DFT results

Calculations on interstitial H next to interstitial H in 3C-SiC in F-43m (3C polytype, charge 0, Cs symmetry, atom: the defect's H nearest to Si, with 1 Si as neighbours) with r2SCAN meta-GGA yield a largest eigenvalue of the on-site force-constant matrix (all other atoms held fixed) of 18.5 eV/Å², an intermediate principal value of the onsite force-constant tensor Φii (all other atoms clamped) of 6.96 eV/Å², an on-site force constant along the softest direction (all other atoms fixed) of 6.89 eV/Å² and a harmonic ZPE(H) − ZPE(D) of 89 meV.